Computed values

Compound; Symmetry; System; Functional; Remark; Result
isolated In(ads) at step B (triangular microfacet) of Hf(0001); -; -; transition-state theory on RPBE with PBEsol's prefactor; the same calculation in r2SCAN+rVV10 missed its lab check on barriers; "rate per path of descending the step by a hop (25 °C) 2.3 s⁻¹; rate per path of descending the step by a hop (100 °C) 560 s⁻¹; rate per path of descending the step by a hop (250 °C) 290000 s⁻¹; rate per path of descending the step by a hop (400 °C) 9.3e+06 s⁻¹"
β-Si₃N₄(0001) with 6.0 NH₂/nm² and 6.0 NH/nm²; -; band of the antisymmetric N-H stretch of weakly hydrogen-bonded NH2 bonded to Si (one mode per cell) at the reacting site before the step N-H* + B2H6 → N-B2H5* + H2, lateral cell size 1.5 nm²; rev-vdW-DF2; not checked against measurements; infrared intensity (per cell, field normal to the surface) 3.7 km/mol
the gas-phase ion-pair formation e⁻ + Pt(CO)2(NMe3) → Pt(CO)2⁻ + NMe3⁺ + e⁻; -; -; PBE0-D3(BJ)//ωB97X-D3(BJ); not checked against measurements; thermochemical threshold energy at 0 K 7.15 eV
cubic W; No. 229; Ir replacing W at a ⟨100⟩ dislocation of edge character, b = ⟨100⟩, line direction ⟨011⟩, slip plane (011), defect spacing of 8.9 Å along the line; PBEsol; -; "distance from Ir to its nearest atom (in the bulk) 2.76 Å; Löwdin charge of Ir (in the bulk) 0.30 e"
reaction HfHCpN* → HfHN* + (Cp)* on Hf/N-terminated HfN(100); -; -; rev-vdW-DF2; this method puts whole depositions too far uphill; reaction energy (each species adsorbed separately) 0.95 eV
C2H5SH* on an otherwise adsorbate-free Ni(100) facet; -; associative (non-dissociative) adsorption at 1.04 nm⁻²; r2SCAN+rVV10 in VASP; "this method missed its lab check; at best metastable, as a reacted form is lower in r2SCAN+rVV10"; adsorption energy (negative if bound) -1.82 eV
solid Ti(C6H10NO2)2(OtBu)2 (C6H10NO2 has SMILES CC([O-])=CC(=O)N(C)C); -; C2/c molecular crystal with 2 formula units in the primitive unit cell; r2SCAN+rVV10//rev-vdW-DF2; "the same calculation in rev-vdW-DF2 missed its lab check on differences between like compounds; melting and decomposition are ignored"; "log10 of the vapor pressure in Pa (25 °C) -7.2; log10 of the vapor pressure in Pa (100 °C) -1.6; log10 of the vapor pressure in Pa (150 °C) 1.0; log10 of the vapor pressure in Pa (200 °C) 3.0; sublimation temperature at a vapor pressure of 1 Torr 450 K"
tetragonal ordered Ga₀.₅Al₀.₅Sb; No. 115; Pd incorporated on the Ga sublattice, ordered structure, atoms exchanged with the bulk elements; rev-vdW-DF2 with HSE06 band edges; "a lower state may be missing; not checked against measurements"; "formation energy with Fermi level in mid gap 1.22 eV; most stable charge with Fermi level in mid gap -1 e"